Computed values

* Ga₅PAsSb₃ in R3m: PET-OMat-S (machine-learned potential) V/N 27 Å^3/atom